{"compound": "K1 Mg1 Na1 P2 Zn1", "space_group": "Pmm2", "method": "r²SCAN", "D_calc [g cm⁻³]": 2.677, "mean NN distance [Å]": 2.756, "average distance from Mg to its 4 nearest neighbors [Å]": 2.553, "average distance from Zn to its 4 nearest neighbors [Å]": 2.553}
{"compound": "In7P2Sb5", "space_group": "R3m", "method": "PBEsol", "calculated band gap E_g [eV]": 0.00}
{"compound": "MgAu2ZnIn", "space_group": "P3m1", "method": "PET-MAD-S 1.6 (machine-learned potential)", "E_form [eV per atom]": -0.37}
{"compound": "Ca4 F4 Se1 Te1", "space_group": "Cmmm", "system": "ε_biax = +2% in the (001) plane", "method": "PBEsol", "softest optical mode frequency at q = 0 (negative if unstable) [cm⁻¹]": 59.21}